| Formula | Symmetry | System | Method | Remark | ²⁹Si HFC Axx (principal value of smallest magnitude) [MHz] | ²⁹Si principal hyperfine coupling constant (intermediate in magnitude) [MHz] | Silicon-29 hyperfine interaction along the principal axis of strongest coupling [MHz] |
|---|---|---|---|---|---|---|---|
| α-quartz SiO2 | P3221 | B on Si's site next to B on Si's site, charge -1, spin 1/2, about C1 symmetry, nucleus: Si with 4 O at 1.59 to 1.63 Å, 3.42 Å from the atom with the most spin | HSE06 | the isotropic part lacks core polarization | 1.86 | 2.77 | 3.21 |